According to vdW-DF3-opt1, Al2Si2S3O3 (space group P1, No. 1) (remark: doubtful: the cell and its end members may not have kept one structure) has a formation energy referenced to the P-31m phases of AlSiO3 and AlSiS3 of 99.08 meV/atom.